Calculated properties

Calculations on α-quartz-type boron phosphate with r2SCAN yield a shear elastic modulus of 89 GPa and a tensile modulus of 204 GPa.